DFT results

formula; space group; theory; static εr; expt.
BaZr(BO3)2; R-3; r²SCAN; 13.5; BaZr(BO3)2 (phase not stated): static permittivity 7 (ceramic, commercial LTCC product)
Ag3MoO3F3; R3; r²SCAN; 14.8; -
ScAl2F9; P-3m1; r²SCAN; 5.5; -
orthorhombic cesium dihydrogen arsenate; -; r²SCAN; 6.1; CsH2AsO4 (I-42d): static permittivity 61 (single crystal, along a, unclamped)
triclinic IrTa(PO4)3; P1; r²SCAN and HSE06; 9.8; -
orthorhombic C10H8Cl2MnN2; Pban; r²SCAN+rVV10 and HSE06; 4.4; -
tetragonal MnHfSnO6; P42nm; r²SCAN+U and HSE06; 17.9; -
tetragonal AgGa5Se4S4; P-42m; r²SCAN; 9.6; -
SnV3O9; Cc; r²SCAN+U and HSE06; 9.4; -
RbGaH2AsO4F3; C2/c; r²SCAN; 6.3; -
rhombohedral FeAlO3; R-3; r²SCAN+U and HSE06; 14.6; -
α-cobalt pyrophosphate; -; r²SCAN+U and HSE06; 7.5; -